First-principles data

According to r2SCAN, ScTi3 in P6_3/mmc, no. 194 has a unit-cell edge length a of 6.079 Å and a c-axis length of 4.709 Å. At the r2SCAN level, Ca incorporated on the Sn sublattice (CaSn) in cubic BaSnO3 (sublattice concentration 1/8) shows a unit-cell edge length a of 4.177 Å, an average of the 6 shortest interatomic distances from the doping site of 2.220 Å and a ΔV_atom/V_atom of 3.342 %. According to r2SCAN, C incorporated on the As sublattice (CAs) (site 1 of 2) in RuAsSe in P2_1, no. 4 (sublattice concentration 1/12) has a unit-cell edge length a of 6.115 Å, a b of 6.060 Å, a c-axis length of 6.181 Å, an average of the 4 shortest interatomic distances from the doping site of 2.285 Å and a ΔV_atom/V_atom of -0.990 %. At the r2SCAN level, Pb4S3Se in P-1, no. 2 shows a unit-cell edge length a of 4.261 Å, a b of 7.374 Å and a c-axis length of 7.381 Å. According to r²SCAN+rVV10, TaSn2PtSe8 in P3m1, no. 156 has a unit-cell edge length a of 3.716 Å and a c-axis length of 24.24 Å. At the r2SCAN level, Ge incorporated on the Al sublattice (GeAl) (site 1 of 3) in TaRh4Al5 in P4/mmm, no. 123 (sublattice concentration 1/20) shows a unit-cell edge length a of 2.954 Å, a c-axis length of 15.93 Å, an average of the 8 shortest interatomic distances from the doping site of 2.560 Å and a ΔV_atom/V_atom of 0.278 %. At the PBEsol level, As incorporated on the Ge sublattice (AsGe) in LaFe3Ge2 in P6_3/mmc, no. 194 (sublattice concentration 1/12) shows a unit-cell edge length a of 3.997 Å, a c-axis length of 13.92 Å, an average of the 4 shortest interatomic distances from the doping site of 2.351 Å and a ΔV_atom/V_atom of -0.326 %. At the r2SCAN level, P incorporated on the Se sublattice (PSe) in Cd2HgSeTe2 in Cmc2_1, no. 36 (sublattice concentration 1/6) shows a unit-cell edge length a of 13.55 Å, a b of 7.834 Å, a c-axis length of 7.431 Å, an average of the 4 shortest interatomic distances from the doping site of 2.485 Å and a ΔV_atom/V_atom of -0.959 %. At the PBEsol level, CrCoB in Fmmm, no. 69 shows a unit-cell edge length a of 4.115 Å, a b of 6.939 Å and a c-axis length of 7.336 Å. According to HSE06, HfSn2GeO8 in Cmmm, no. 65 has a unit-cell edge length a of 6.616 Å, a b of 6.643 Å, a c-axis length of 6.253 Å, a volumetric mass density of 7.450 g/cm³, an average distance from each atom to its closest neighbor of 1.973 Å and a minimum interatomic distance of 1.910 Å. At the r²SCAN+D3(BJ) level, ZrPtSe4 in C2/m, no. 12 shows a unit-cell edge length a of 13.99 Å, a b of 3.740 Å and a c-axis length of 12.46 Å. According to r2SCAN, Hf incorporated on the Bi sublattice (HfBi) in Bi2O2Te in I4/mmm, no. 139 (sublattice concentration 1/10) has a unit-cell edge length a of 3.976 Å, a c-axis length of 12.70 Å, an average of the 4 shortest interatomic distances from the doping site of 2.074 Å and a ΔV_atom/V_atom of -1.333 %.